DFT results

a (V_O + 2H) defect near the interface of amorphous Al₂O₃ with a MoS₂ monolayer (1.5 Å into the a-Al₂O₃ from interface 1) was studied in TASK (remark: one site in one model; includes a wider rearrangement of the stack; the defect moves or rebonds away from this site; the same calculation in HSE06 missed its lab check), where its defect level (+2/0) above the valence band edge of monolayer MoS₂ equals 1.69 eV.

Within HSE06+D3(BJ), interstitial O near the interface of amorphous HfO2 on monolayer MoS2 (5.5 Å into the amorphous HfO2 from interface 1, bonded to 1 Hf + 1 O at charge +1, bonded to 3 Hf at charge -2) (remark: one site in one model; one charge is only metastable; the glass itself may hold the carrier; this method missed its lab check) is found to have a defect level (+1/0) above the valence band edge of monolayer MoS₂ of -0.05 eV, a thermodynamic (+1/0) charge-state transition level below the CB minimum of single-layer MoS₂ of 2.17 eV, a Fermi level above the amorphous HfO₂ VBM at which charge states +1 and 0 have equal formation energy of 0.81 eV and an energy from the +1/0 transition level up to the amorphous HfO₂ CBM of 4.74 eV.